Calculated properties

We ran LDA on Ag2TeI6 (P-31m) and found that its minimum optical phonon frequency ω_min at the Γ point (imaginary modes negative) is 13.05 cm-1.
When Ag3Tl2BiO6 (No. 12) (+0.8% (100) biaxial strain) is calculated with r2SCAN, the volume is 17 Å^3/atom.
When PdCu4Sb (No. 216) is calculated with PBEsol, the DOS near EF (about ±0.2 eV) is 0.395 states/eV per atom.
We ran PBEsol on Ga4NP2As (No. 25) (remark: without LO-TO splitting) and found that its top zone-centre optical mode is 452 cm-1.
When Hf2ZnAl3 (No. 166) is calculated with SCAN+rVV10, the DOS near EF (about ±0.2 eV) is 0.403 states/eV per atom.
We ran HSE12 on LiIn2SbS2 (No. 119) (fixed LiIn2AsS2 cell) and found that its calculated direct band gap is 1.031 eV.
We ran rVV10 on CuAlCOCl4 (No. 2) (under uniaxial strain of -1% in the [100] direction) and found that its minimum optical phonon frequency ω_min at the Γ point (imaginary modes negative) is 32.66 cm-1.
We ran WC on Ca3SeC3 (No. 187) (remark: without LO-TO splitting) and found that its top zone-centre optical mode is 1730 cm-1.